1. hydroxylated (0001) surface of α-Al$_{2}$O$_{3}$ with a bridging OH density of 15.3 nm⁻², Cl atom (in Cl3Ta; bonded to Ta) of the adsorbed product of the step O-H* + O-TaCl4* → (O)2TaCl3* + HCl (earlier: TaCl5 binds at O-H and loses Cl as HCl), coverage = 0.73/nm2: HSE06 ΔSCF on r2SCAN+rVV10 geometries (remark: its lab check passed, but had no case like this; the product may have lower forms) Cl 2p3/2 BE (vs. E$_{vac}$ of the adsorbate-free surface, one-point calibration to experiment) 203.28 eV
2. clean Si(111) 2×2, adatom/rest-atom reconstructed, Cl atom (bonded to Si of the surface) of reacted SiCl4 (split into Cl3Si (on Si) and Cl (on Si)), coverage = 0.65/nm2: HSE06 ΔSCF on r2SCAN+rVV10 geometries (remark: its lab check passed, but had no case like this; the real surface's full reconstruction is left out; other products may be lower) Cl 2p3/2 BE (vs. E$_{vac}$ of the adsorbate-free surface, one-point calibration to experiment) 203.62 eV
3. clean (10-10) surface of β-Si$_{3}$N$_{4}$, Cl atom (bonded to Si of the surface) of reacted HCl (split into Cl (on Si) and H (on N)), coverage = 0.76/nm2: PBEsol ΔSCF on r2SCAN+rVV10 geometries (remark: its lab check passed, but had no case like this; other products may be lower) Cl 2p3/2 BE (vs. E$_{vac}$ of the adsorbate-free surface, one-point calibration to experiment) 205.43 eV
4. fluorinated monoclinic HfO2(-111), with 18.3 F per nm², Cl atom (in a molecule with no bond to the surface; bonded to 2 F) of intact adsorbed ClF3, coverage 0.76 per nm²: PBEsol ΔSCF on r2SCAN+rVV10 geometries (remark: its lab check passed, but had no case like this; the surface is metastable, as it has a lower form; partly dissociated, with a bond stretched by over 18%; a bond of the surface opens; less sure, as electrons probably drifted into a level that the hole pulls down; a charge-transfer final state, so the main line may lie higher; functionals disagree widely) Cl 2p3/2 BE (vs. E$_{vac}$ of the adsorbate-free surface, one-point calibration to experiment) 211.82 eV
5. bare Cu(100), Cl atom (in Cl3Si; bonded to Si) of reacted SiCl4 (split into Cl3Si (on Cu) and Cl (on Cu)), coverage 0.99 per nm²: PBEsol ΔSCF on r2SCAN+rVV10 geometries (remark: its lab check passed, but had no case like this; other products may be lower) Cl 2p3/2 binding energy (referenced to the Fermi level, calibrated to one measured line) 199.19 eV
6. bare NiSi(010), in the setting Pnma, whose b is the shortest axis, Cl atom (bonded to Ge, and to Si of the surface) of intact adsorbed GeCl4, coverage 0.89 per nm²: PBEsol ΔSCF on r2SCAN+rVV10 geometries (remark: its lab check passed, but had no case like this; the thin slab distorts; the surface is metastable, as it has a lower form; partly dissociated, with a bond stretched by over 18%; at best metastable, as a reacted form is lower) Cl 2p3/2 binding energy (referenced to the Fermi level, calibrated to one measured line) 199.11 eV
7. bare W(110), Cl atom (in Cl3Ti; bonded to Ti, and to W of the surface; one of 2 alike) of the adsorbed product of the step TiCl4 → TiCl3* + Cl*, coverage 0.88 per nm²: PBEsol ΔSCF on r2SCAN+rVV10 geometries (remark: its lab check passed, but had no case like this; the product may have lower forms) Cl 2p3/2 binding energy (referenced to the Fermi level, calibrated to one measured line) 199.01 eV
8. fluorinated w-ZnO(10-10), 11.9 F nm⁻², Cl atom (bonded to 2 Zn of the surface) of reacted ZrCl4 (split into Cl3F2Zr (with F2 from the slab, on O and Zn) and Cl (on Zn)), coverage = 0.75/nm2: r2SCAN ΔSCF on r2SCAN+rVV10 geometries (remark: its lab check passed, but had no case like this; the surface is metastable, as it has a lower form; other products may be lower) Cl 2p3/2 BE (vs. E$_{vac}$ of the adsorbate-free surface, one-point calibration to experiment) 205.74 eV
9. bare Pt(111) surface, Cl atom (in AlCl2; bonded to Al) of the adsorbed product of the step AlCl3 → AlCl2* + Cl*, coverage = 0.94/nm2: RPBE ΔSCF on r2SCAN+rVV10 geometries (remark: its lab check passed, but had no case like this; the program warned about the relaxation's electronic state; the product may have lower forms) Cl 2p3/2 binding energy (referenced to the Fermi level, calibrated to one measured line) 198.26 eV
10. bare C54-TiSi2(001), Cl atom (bonded to Ti of the surface) of reacted SiMeCl3 (split into CH3Cl2Si (on Si and Ti) and Cl (on Ti)), coverage 0.64 per nm²: r2SCAN ΔSCF on r2SCAN+rVV10 geometries (remark: its lab check passed, but had no case like this; the thin slab distorts; the surface is metastable, as it has a lower form; other products may be lower) Cl 2p3/2 binding energy (referenced to the Fermi level, calibrated to one measured line) 198.18 eV
11. chlorinated rutile TiO2(110), with 2.6 terminal Cl and 2.6 bridging Cl per nm², surface Cl atom (bonded to Cl and Ti; 0.1 Å above the adsorbate-free surface's top heavy atom) beside reacted F2 (split into 2 × F (on Ti)), coverage = 0.87/nm2: PBEsol ΔSCF on r2SCAN+rVV10 geometries (remark: its lab check passed, but had no case like this; other products may be lower; less sure, as electrons probably drifted into a level that the hole pulls down) Cl 2p3/2 BE (vs. E$_{vac}$ of the adsorbate-free surface, one-point calibration to experiment) 206.25 eV
12. hydroxylated m-ZrO$_{2}$(-111) at a bridging OH coverage of 4.5 nm⁻², Cl atom (in ClH2Si; bonded to Si, and to Zr of the surface) of the adsorbed product of the step O-H* + SiH2Cl2 → O-SiH2Cl* + HCl, coverage = 0.75/nm2: PBEsol ΔSCF on r2SCAN+rVV10 geometries (remark: its lab check passed, but had no case like this; the product may have lower forms) Cl 2p3/2 BE (vs. E$_{vac}$ of the adsorbate-free surface, one-point calibration to experiment) 203.40 eV
13. OH/H$_{2}$O-terminated GaN(0001) (3:1, one adsorbate on each top Ga atom), Cl atom (in Cl5Si2; bonded to Si; one of 5 alike) of the adsorbed product of the step O-H* + Si2Cl6 → O-Si(SiCl3)Cl2* + HCl (SiCl3 = trichlorosilyl), coverage = 0.95/nm2: HSE06 ΔSCF on r2SCAN+rVV10 geometries (remark: its lab check passed, but had no case like this; the slab has an unscreened polarization field; the surface is metastable, as it has a lower form; the slab's own field lowers the top's lines by roughly 0.2 eV against the substrate's; the product may have lower forms) Cl 2p3/2 BE (vs. E$_{vac}$ of the adsorbate-free surface, one-point calibration to experiment) 204.73 eV
14. clean (0001) surface of hexagonal La$_{2}$O$_{3}$, Cl atom (in ClF; bonded to F, and to La of the surface) of reacted ClF3 (split into ClF (on La) and 2 × F (on La)), coverage = 0.83/nm2: PBEsol ΔSCF on r2SCAN+rVV10 geometries (remark: its lab check passed, but had no case like this; other products may be lower; a little less sure, as it converged slowly) Cl 2p3/2 BE (vs. E$_{vac}$ of the adsorbate-free surface, one-point calibration to experiment) 205.15 eV
15. Ir(111), with a quarter layer of O in fcc hollows (2×2), Cl atom (bonded to Si, and to Ir of the surface) of intact adsorbed SiCl2, coverage 0.98 per nm²: PBEsol ΔSCF on r2SCAN+rVV10 geometries (remark: its lab check passed, but had no case like this; a bond of the surface opens) Cl 2p3/2 binding energy (referenced to the Fermi level, calibrated to one measured line) 198.74 eV
16. SiO$_{2}$(10-10) (α-quartz) hydroxylated with 7.6 vicinal silanols per nm², Cl atom (bonded to Al) of intact adsorbed AlCl3, coverage = 0.76/nm2: PBEsol ΔSCF on r2SCAN+rVV10 geometries (remark: its lab check passed, but had no case like this) Cl 2p3/2 BE (vs. E$_{vac}$ of the adsorbate-free surface, one-point calibration to experiment) 204.77 eV
17. Si$_{0.5}$Ge$_{0.5}$(100)(2×1) surface with one hydrogen atom bonded to each end of every dimer, Cl atom (in Cl5Si2; bonded to Si; one of 5 alike) of the adsorbed product of the step Si-H* + Si2Cl6 → Si-Si(SiCl3)Cl2* + HCl (SiCl3 = trichlorosilyl), coverage = 0.82/nm2: r2SCAN ΔSCF on r2SCAN+rVV10 geometries (remark: its lab check passed, but had no case like this; one random arrangement of the alloy; the product may have lower forms) Cl 2p3/2 BE (vs. E$_{vac}$ of the adsorbate-free surface, one-point calibration to experiment) 204.90 eV
18. bare Rh(111), Cl atom (bonded to 3 Rh of the surface; one of 2 alike) of reacted MoOCl4 (split into Cl2MoO (on Rh) and 2 × Cl (on Rh)), coverage 1.01 per nm²: PBEsol ΔSCF on r2SCAN+rVV10 geometries (remark: its lab check passed, but had no case like this; other products may be lower) Cl 2p3/2 binding energy (referenced to the Fermi level, calibrated to one measured line) 198.71 eV